{"compound": "LaMoO₄", "space_group": "P4/nbm", "method": "r²SCAN+U", "mean electron effective mass [electron masses]": 1.20}
{"compound": "anhydrous sodium sulfate-II", "method": "r²SCAN", "mean electron effective mass [electron masses]": 0.53}
{"compound": "BiGaTe₂", "space_group": "R3̄m", "method": "r²SCAN+rVV10", "mean electron effective mass [electron masses]": 0.18}
{"compound": "C₁₀H₁₀BiBr₅N₂", "space_group": "P1̄", "method": "r²SCAN+rVV10", "mean electron effective mass [electron masses]": 7.60}
{"compound": "Hg₂CrF₈", "space_group": "C2/m", "method": "r²SCAN+U+rVV10", "mean electron effective mass [electron masses]": 17.00}
{"compound": "RaSeF₆", "space_group": "R3̄m", "method": "r²SCAN", "mean electron effective mass [electron masses]": 2.10}
{"compound": "LuO(OH) (lutetium oxyhydroxide)", "space_group": "P2₁/m", "method": "r²SCAN", "mean electron effective mass [electron masses]": 0.44}
{"compound": "Ba(OH)₂·H₂O", "space_group": "Pmc2₁", "method": "r²SCAN+rVV10", "mean electron effective mass [electron masses]": 0.50}
{"compound": "Cu₂InAlS₄", "space_group": "I4̄", "method": "r²SCAN", "mean electron effective mass [electron masses]": 0.22}
{"compound": "NaMgAsO₄", "space_group": "Pnma", "method": "r²SCAN", "mean electron effective mass [electron masses]": 0.45}
{"compound": "Ca₂H₃Br", "space_group": "P3̄m1", "method": "r²SCAN", "mean electron effective mass [electron masses]": 0.73}
{"compound": "YFePoO6", "space_group": "P-31c", "method": "r²SCAN+U", "mean electron effective mass [electron masses]": 1.10}
{"compound": "KTlCoCl₄", "space_group": "P2₁/m", "method": "r²SCAN+U+rVV10", "mean electron effective mass [electron masses]": 33.00}
{"compound": "Pb₄Zr₃TiO₁₂ (PZT 75/25)", "space_group": "Pm", "method": "r²SCAN", "mean electron effective mass [electron masses]": 2.10}
{"compound": "CsSb4O6Cl", "space_group": "P6/mmm", "method": "r²SCAN+rVV10", "mean electron effective mass [electron masses]": 0.94}
{"compound": "Bi2Ga2Al2O9", "space_group": "Pbam", "method": "r²SCAN", "mean electron effective mass [electron masses]": 0.62}
{"compound": "K₃SbSeS₃", "space_group": "R3c", "method": "r²SCAN+rVV10", "mean electron effective mass [electron masses]": 1.10}
{"compound": "AgBS4O14", "space_group": "P21/c", "method": "r²SCAN", "mean electron effective mass [electron masses]": 0.70}
{"compound": "K₂LiPaTe₄", "space_group": "P2/m", "method": "r²SCAN+rVV10", "mean electron effective mass [electron masses]": 11.00}
{"compound": "C₁₆H₁₀BrFO", "space_group": "P1̄", "method": "r²SCAN+rVV10", "mean electron effective mass [electron masses]": 18.00}
{"compound": "Nd₂CuGe₂O₈", "space_group": "Cm", "method": "r²SCAN", "mean electron effective mass [electron masses]": 21.00}
{"compound": "RbLi₂SbS₄", "space_group": "I4̄2m", "method": "r²SCAN+rVV10", "mean electron effective mass [electron masses]": 0.75}
{"compound": "SrBeHf₂N₄", "space_group": "Cmcm", "method": "r²SCAN", "mean electron effective mass [electron masses]": 0.36}
{"compound": "CsNaHgF₆", "space_group": "P312", "method": "r²SCAN", "mean electron effective mass [electron masses]": 27.00}